{"compound": "bond scission of adsorbed RuH2(PF3) that gives RuH2* and PF3* on the Al-terminated (100) surface of RuAl", "method": "harmonic transition-state theory on optB88-vdW//rev-vdW-DF2", "remark": "the same calculation in rev-vdW-DF2 missed its lab check on barriers", "log10 kf(200 °C) in s⁻¹": -3.4, "log10 kf(300 °C) in s⁻¹": -0.4, "log10 kf(400 °C) in s⁻¹": 1.7}
{"compound": "the reaction AlH3Cl* → AlH2Cl* + H* on Mo(110)", "method": "harmonic transition-state theory on RPBE//rev-vdW-DF2", "remark": "a bond is so stretched that an adsorbate may be little more than its pieces; the program warned about an electronic state; the barrier may be too low, as DFT didn't follow the whole path", "log10 kf(200 °C) in s⁻¹": 8.1, "log10 kf(300 °C) in s⁻¹": 9.0, "log10 kf(400 °C) in s⁻¹": 9.6}
{"compound": "CH3NC(CH3)NCH* fragmentation step giving CH3CNCH3* + HCN* on an Ru(10-11) slab", "method": "harmonic transition-state theory on r2SCAN+rVV10//rev-vdW-DF2", "remark": "the same calculation in rev-vdW-DF2 missed its lab check on barriers", "log10 kf(200 °C) in s⁻¹": 7.1, "log10 kf(300 °C) in s⁻¹": 8.1, "log10 kf(400 °C) in s⁻¹": 8.7, "log10 of the backward rate constant in site⁻¹ s⁻¹ at 300 °C and unit coverages": 2.8}
{"compound": "reaction AlH2(Cp)* → AlH(Cp)* + H* on Al/Ir-terminated IrAl(110)", "method": "harmonic transition-state theory on r2SCAN+rVV10//rev-vdW-DF2", "remark": "the same calculation in rev-vdW-DF2 missed its lab check on barriers; a bond is so stretched that an adsorbate may be little more than its pieces; the saddle has no imaginary mode on a rigid slab", "log10 kf(200 °C) in s⁻¹": 10.8, "log10 kf(300 °C) in s⁻¹": 11.2, "log10 kf(400 °C) in s⁻¹": 11.5}